Calculated properties

ordered Cd<sub>0.4</sub>Hg<sub>0.2</sub>Zn<sub>0.4</sub>S(11-20) surface in R3m, 4.0 Å thick film / r²SCAN+rVV10 (remark: doubtful: it includes the strain energy of another functional's geometry) / surface energy per unit area: 0.42 J m⁻²
Hf4C3N in R-3m, Cl substituting for C (site 2 of 2), 1 in 12 / DFT-r2SCAN / unit-cell parameter a: 3.281 angstrom / c: 32.14 angstrom / mean distance between the dopant and its 6 nearest neighbours: 2.491 angstrom / relative change in volume per atom: 2.090 %
Ga2AlAs3 in P21, neutral Al-on-As antisite (next to 1 Al and 3 Ga), 24-atom cell / DFT (LDA) / maximum local spin moment: 0.000 μ_B
CdZn4S5 in R3m, (11-20) surface, 7.7 Å film / DFT-PBEsol / IP: 6.05 eV
ordered Ba<sub>0.75</sub>Sr<sub>0.25</sub>O in Pm-3m / DFT-PBE / crystallographic density D<sub>x</sub>: 5.596 g/cc / average nearest-neighbor distance ⟨d<sub>NN</sub>⟩: 2.755 angstrom / unit-cell parameter a: 5.509 angstrom / average distance d<sub>avg</sub> from Ba to the 6 nearest atoms: 2.755 angstrom / average distance d<sub>avg</sub> from Sr to the 6 nearest atoms: 2.755 angstrom
PbGe3 in P-4m2, neutral Ge vacancy (next to 2 Ge and 2 Pb), 32-atom cell / PBE+rVV10L / DOS within ~0.4 eV of E<sub>F</sub>: 0.321 states/eV per atom
TaVP<sub>2</sub> in Imm2 / PET-OMat-S (machine-learned potential) / heat of formation: -0.83 eV/atom
sinoite (Si<sub>2</sub>N<sub>2</sub>O), Bi-on-Si substitution, Bi doping level: 25% / B3LYP / calculated maximum bandgap in the neighbourhood of the Fermi energy: 3.056 eV / calculated electronic gap between occupied and empty levels: 1.452 eV / M<sub>tot</sub> per cell: 1 μ_B / maximum local spin moment: 0.244 μ_B
CrMn2O6, sheet / DFT (LDA) / net spin moment: 0.89 μ_B/atom
cubic Cs<sub>2</sub>ZrI<sub>6</sub>, Ta-on-Zr substitution, site fraction 1/4 / DFT-PBEsol / energy of substitution: 2.90 eV
VSe(11-20) surface in P6<sub>3</sub>/mmc, 5.5 Å thick film / DFT-PBE (remark: not the ground state) / net spin moment: 0.32 μ_B/atom
GaNbO4 in Cmmm, (010) surface, 13.4 Å film / HSE06@PBE / CBM depth below vacuum: 4.58 eV
WRuN in P4/nmm / DFT-r2SCAN / unit-cell parameter a: 2.815 angstrom / c: 8.706 angstrom
Nb<sub>2</sub>CSn MAX phase, neutral missing Nb atom, 32 atoms per supercell, pure elements as reference / DFT-PBEsol / formation enthalpy: 3.00 eV
low cristobalite (SiO<sub>2</sub>), (001) slab, 7.0 Å thick film / HSE06@PBE / IP: 9.46 eV [lab value: SiO2 (amorphous): ionisation energy 9.4 eV]
AgAlTe<sub>2</sub> in Pm, Ni-on-Ag substitution (site 2 of 4), site fraction 1/8 / PET-OMat-S (machine-learned potential) / energy of substitution: -0.47 eV
BaMnAu2 (110) surface in P4/mmm, 9.7 Å thick / MACE-MPA-0 (machine-learned potential) / surface energy per unit area: 0.22 J m⁻²
SnSi<sub>2</sub>Ge<sub>3</sub>(100) surface in I-4m2, H-passivated thin film, t = 8.1 Å / PET-OMAD-S (machine-learned potential) / excess energy per unit surface area vs. the bulk and free H<sub>2</sub> molecules: 0.257 J m⁻²
MgPtMnO<sub>4</sub> in Imma / DFT-PBEsol / heat of formation: -1.44 eV/atom
InTe-II(001) surface, 12.6 Å thick film / PW91 (remark: doubtful: it includes the strain energy of another functional's geometry) / surface energy per unit area: 0.16 J m⁻²
ordered W<sub>0.5</sub>Mo<sub>0.5</sub>O<sub>3</sub> in Pm / rev-vdW-DF2 (remark: doubtful) / conduction-band effective mass: 0.73 m_e
PtCoOSe in R3m / MACE-MPA-0 (machine-learned potential) (remark: doubtful: it relaxed to a cell whose proportions differ from the given one's by over 8%) / stiffness matrix element C11: 75.27 GPa / stiffness matrix element C12: 83.76 GPa / stiffness matrix element C13: 52.52 GPa / stiffness matrix element C33: 98.37 GPa / stiffness matrix element C44: 30.19 GPa
SnGe<sub>2</sub>SeTe<sub>2</sub>(11-20) surface in P3m1, 8.3 Å thick film / rSCAN / IP: 4.77 eV
ZB GaAs, neutral missing Ga atom, 32 atoms per supercell / DFT-r2SCAN (remark: doubtful: the moment doesn't fit the electron count, so bands are partly filled on this k-mesh) / M<sub>tot</sub> per cell: 1.889 μ_B / maximum local spin moment: 0.168 μ_B